Calculated properties

RPBE predicts that Pd4SiGe [P-6m2] (on the lattice of Co4SiGe) has an average DOS within approximately ±0.2 eV of the Fermi level of 0.328 states/eV per atom.